DFT results

compound, space group, case, theory, remark, result
Ru substituting for Al at the coincidence interface of NiAl(110) with Ta-terminated WC-type TaN(0001), -, "one solute atom per 1.51 nm², matched at 13:20 surface cells, rotated by 16.1°, TaN strained by 1.5% and -0.6%", DFT-r2SCAN, "this method missed its lab check; an idealized interface, with no sites tried inside the TaN; the host has moments that may be an artifact; the conductor would break within itself first", "Rice-Wang ΔW_sep per solute, solute retained on the cleaved NiAl surface (< 0 embrittling) 1.46 eV; change in work of separation per unit area, solute on the NiAl fracture surface 0.16 J/m^2"
AlN, -, "Ge–Zr complex (Ge(Al)–Zr(Al)), charge +1, spin 1/2, about Cs symmetry, nucleus: N with 1 Ge at 1.89 Å and 3 Al at 1.91 to 1.93 Å, 5.02 Å from the atom with the most spin", DFT-HSE06, this charge is never the stable one, p-projected spin magnetization within the atom's PAW sphere 0.004 electrons
GaAlSb2, P-4m2, "Ru on Ga's site, an ordered alloy, with the pure elements as reservoirs", DFT-HSE06, a hybrid suits this metal reservoir poorly; not checked against measurements, "formation energy with the Fermi level at midgap 2.16 eV; q minimizing the formation energy E_f(q) at E_F = E_g/2 above the VBM 0.00 e; formation energy (charge +1, Fermi level at VBM) 1.76 eV; formation energy (charge 0, Fermi level at VBM) 2.16 eV; formation energy (charge -1, Fermi level at VBM) 2.90 eV; formation energy (charge -2, Fermi level at VBM) 3.95 eV"
gas-phase ion-pair formation e⁻ + SbCl3(SMe2) → SbCl2(SMe2)⁺ + Cl⁻ + e⁻, -, -, B2GP-PLYP-D3(BJ)//ωB97X-D3(BJ), not checked against measurements, thermodynamic threshold (T = 0 K) 6.15 eV
"NH3(ads) → NH2(ads) + H(ads) on NbSi2(10-12) (Si termination, N precoverage 5.9 nm⁻²)", -, in-plane cell area 1.53 nm², rev-vdW-DF2, "this method missed its lab check on clean surfaces' barriers; the layer has a lower arrangement that the search missed; the surface itself rearranges; counts from the reactant's rearranged layer; the top may be too high, as its layer is in a higher form than the reactant's", "change in transition-state energy from the clean surface, with both energies relative to the gas -0.07 eV"
monoclinic HfO2, P2_1/c, "Nb–vacancy complex (Nb(Hf)–V(O)), most favourable atomic arrangement for each defect charge", DD-r2SCAN, the supercell may bias an open shell's anisotropy; not checked against measurements, "formation energy shift per percent of tensile biaxial (001) strain, q = -1, at E_F = E_V -36 meV/%; dE_f/dε (uniaxial stress ∥ [100], tensile ε > 0, q = -1, E_F = E_VBM) -51 meV/%"
rutile GeO2, P4_2/mnm, "Fe(i) diffusion, path: the lowest for long-range travel along one line, charge +2", DFT-HSE06, a change of spin could lower the barrier; not checked against measurements, migration energy barrier 0.21 eV; migration volume (positive if pressure raises the barrier) 4.0 Å^3
SiH3 adsorbed on Si-terminated CoSi2(111) precovered with 1.3 iPr-amd per nm², -, "1.49 nm² cell, iPr-amd: N,N'-diisopropylacetamidinate", r2SCAN+rVV10//rev-vdW-DF2, the same calculation in rev-vdW-DF2 missed its lab check on clean surfaces, "E_f (vs. SiH4(g), H2(g)) -0.94 eV"